Calculated properties

Calculations on CoPd5 [Cmmm] (spins parallel) with r2SCAN yield a magnetic moment of 0.66 μB/atom.